When LiBC (space group P63/mmc, no. 194) is calculated with r²SCAN+rVV10, the bulk elastic modulus is 160 GPa.

When Pt3S4 (space group Fmmm, no. 69) is calculated with r²SCAN+rVV10, the bulk elastic modulus is 37 GPa.

When AlGa2Fe (space group P-421m, no. 113) is calculated with DFT (r2SCAN), the bulk elastic modulus is 119 GPa.

When V2HfSrO8 (space group P-1, no. 2) is calculated with r²SCAN+U, the bulk elastic modulus is 103 GPa.

When CuNaSi (space group Pnma, no. 62) is calculated with DFT (r2SCAN), the bulk elastic modulus is 68 GPa.

We ran DFT (r2SCAN) on BeCo2Fe (space group P4/mmm, no. 123) and found that its bulk elastic modulus is 187 GPa.

When CdI2-type MgI2 is calculated with r²SCAN+rVV10, the bulk elastic modulus is 18 GPa.

When BiLi3Te (space group I4/mmm, no. 139) is calculated with r²SCAN+rVV10, the bulk elastic modulus is 32 GPa.

When Ge11S14 (space group Amm2) is calculated with r²SCAN+D4, the bulk elastic modulus is 23 GPa.

We ran DFT (r2SCAN) on ScSi3C3 (space group C2/m, no. 12) and found that its bulk elastic modulus is 178 GPa.

We ran DFT (r2SCAN) on IrCo3 (space group Pm-3m, no. 221) and found that its bulk elastic modulus is 226 GPa.

We ran DFT (r2SCAN) on SnCd4As2Se3 (space group I-4m2, no. 119) and found that its bulk elastic modulus is 53 GPa.